{"formula": "In3PdRh2Mg3", "sg": "P-62m", "case": "substitutional Ag on the Rh site, 1 in 6", "xc": "LDA", "average DOS within approximately ±0.4 eV of the Fermi level [states/eV per atom]": 0.435}
{"formula": "GaB3N2P2", "sg": "Cm", "case": "neutral Ga-on-P antisite (next to 3 B), 32-atom cell", "xc": "HSE06", "average DOS within approximately ±0.4 eV of the Fermi level [states/eV per atom]": 0.036}
{"formula": "Ca3Mg2Ag", "sg": "P4/mmm", "case": "Zn substituting for Mg, 1 in 8", "xc": "r2SCAN+rVV10", "average DOS within approximately ±0.4 eV of the Fermi level [states/eV per atom]": 0.704}
{"formula": "La4As3Se", "sg": "P2/c", "case": "neutral La vacancy (next to 4 As and 2 Se), 32-atom cell", "xc": "HISS", "average DOS within approximately ±0.4 eV of the Fermi level [states/eV per atom]": 0.127}
{"formula": "ordered Ta0.6Nb0.4N", "sg": "P-6m2", "case": "neutral N self-interstitial, 40-atom cell", "xc": "PBEsol", "average DOS within approximately ±0.4 eV of the Fermi level [states/eV per atom]": 0.135}
{"formula": "VTi3C2", "sg": "P63/mmc", "case": "substitutional W on the vanadium site, 1 in 8", "xc": "r²SCAN", "remark": "doubtful: the cells may differ in a second way, such as a distortion that only some of them made, so their differences needn't come from the stated change", "average DOS within approximately ±0.4 eV of the Fermi level [states/eV per atom]": 0.569}
{"formula": "PtCu3", "sg": "Pm-3m", "case": "Zr substituting for Cu, 1 in 24", "xc": "r²SCAN", "average DOS within approximately ±0.4 eV of the Fermi level [states/eV per atom]": 0.310}
{"formula": "Hf2Nb2CN2", "sg": "Imm2", "xc": "LAK", "average DOS within approximately ±0.4 eV of the Fermi level [states/eV per atom]": 0.371}
{"formula": "Ni6MnSb", "sg": "P-6m2", "case": "substitutional Pt on the Ni site (site 2 of 2), 1 in 18", "xc": "r²SCAN", "remark": "not the ground state", "average DOS within approximately ±0.4 eV of the Fermi level [states/eV per atom]": 0.745, "spin polarisation near the Fermi level [%]": -39.85, "total magnetization of the cell [Bohr magnetons]": 19.28, "largest atomic spin magnetic moment [Bohr magnetons]": 3.893}
{"formula": "CuTi3", "sg": "Pm-3n", "case": "neutral C interstitial, 32-atom cell", "xc": "r²SCAN", "average DOS within approximately ±0.4 eV of the Fermi level [states/eV per atom]": 1.028}
{"formula": "Ta3Zr3Si2Ge", "sg": "P-62m", "xc": "mBEEF", "average DOS within approximately ±0.4 eV of the Fermi level [states/eV per atom]": 0.770}
{"formula": "Y2Pt4Ge3Si", "sg": "P-4m2", "xc": "optB88-vdW", "average DOS within approximately ±0.4 eV of the Fermi level [states/eV per atom]": 0.479}
{"formula": "TaPtGe", "sg": "Pnma", "xc": "optPBE-vdW", "average DOS within approximately ±0.4 eV of the Fermi level [states/eV per atom]": 0.522}
{"formula": "Al4Cu5Ni", "sg": "Cm", "xc": "AM05", "average DOS within approximately ±0.4 eV of the Fermi level [states/eV per atom]": 0.320}
{"formula": "IrBa2O4", "sg": "I4/mmm", "case": "substitutional Rb on the Ba site, 1 in 10", "xc": "r²SCAN", "average DOS within approximately ±0.4 eV of the Fermi level [states/eV per atom]": 0.488}
{"formula": "Pt5W", "sg": "R32", "xc": "SOGGA", "average DOS within approximately ±0.4 eV of the Fermi level [states/eV per atom]": 0.853}
{"formula": "ScTiCu4GaAl", "sg": "P4/mmm", "case": "Zn substituting for Cu, 1 in 16", "xc": "HSE06", "average DOS within approximately ±0.4 eV of the Fermi level [states/eV per atom]": 0.231}
{"formula": "CrAg3Se4", "sg": "P-43m", "xc": "PBEsol+SOC", "average DOS within approximately ±0.4 eV of the Fermi level [states/eV per atom]": 0.512, "largest atomic spin magnetic moment [Bohr magnetons]": 1.677, "maximum absolute site-resolved orbital moment m_orb [Bohr magnetons]": 0.016}
{"formula": "Zn2AuCu5Y8", "sg": "I4/mmm", "xc": "HSE06", "average DOS within approximately ±0.4 eV of the Fermi level [states/eV per atom]": 0.548}
{"formula": "Sn3In2Mg3", "sg": "P-1", "xc": "HSE06", "remark": "doubtful: the cell's symmetry or starting geometry may have kept it from a lower structure", "average DOS within approximately ±0.4 eV of the Fermi level [states/eV per atom]": 0.361}
{"formula": "AuTi6As2", "sg": "P31m", "case": "neutral C interstitial, 27-atom cell", "xc": "r2SCAN-L", "average DOS within approximately ±0.4 eV of the Fermi level [states/eV per atom]": 0.737}
{"formula": "PdSrSb", "sg": "I41md", "case": "neutral Sr vacancy, 30-atom cell", "xc": "SG4", "average DOS within approximately ±0.4 eV of the Fermi level [states/eV per atom]": 0.531}
{"formula": "La7Mg", "sg": "Fm-3m", "xc": "WC", "average DOS within approximately ±0.4 eV of the Fermi level [states/eV per atom]": 1.331}
{"formula": "La2OsRhSi4", "sg": "Pm", "xc": "PBEsol", "average DOS within approximately ±0.4 eV of the Fermi level [states/eV per atom]": 0.403}